{"compound": "amorphous Ga-Zn oxide (Ga:Zn = 1:2)", "system": "Zn atom (bonded to 3 O and 1 H; to 4 O without the defect; 1.67 Å from the defect) at interstitial H (charge -1; as H on metal; nearest metals Zn at 1.6 Å, Zn at 1.7 Å, Ga at 2.7 Å, Zn at 3.0 Å and Ga at 3.5 Å)", "method": "HSE06 on r²SCAN geometries", "remark": "such values missed their lab check; a learned potential made the glass; usually not the lowest form at this charge; includes a lasting rearrangement of the glass", "⁶⁷Zn quadrupole coupling C_Q (eQV_zz/h) [MHz]": 17.3}
{"compound": "zinc(II) oxide", "system": "native oxygen interstitial (Oᵢ), net spin 1 μB at charge +1 and 0 μB at charge 0", "method": "HSE06 hybrid DFT", "remark": "from an extrapolated curve; such barriers missed their lab check, and real ones can be far lower", "Marcus barrier height for electron trapping at the defect with charge +1 [eV]": 0.11, "classical hole-capture energy barrier from the crossing of the configuration-coordinate curves, initial charge 0 [eV]": 0.04, "Marcus barrier height for hole trapping at the defect with charge 0 [eV]": 0.06}